[DFT-r2SCAN] Ta2AlC [P63/mmc, No. 194], Ge interstitial migration: μ(Ge) at the transition state = 0 Bohr magnetons, V_rel (saddle point) = 11.9 Å^3, minimum Ge-Al distance at the transition state = 2.37 Å, minimum Ge-Ta distance at the transition state = 2.58 Å